DFT results

LuAgCdSe₃ (space group Imm2, no. 44) by r2SCAN+rVV10 (remark: without LO-TO splitting) -> maximum zone-center phonon frequency (no LO-TO splitting) 183 cm⁻¹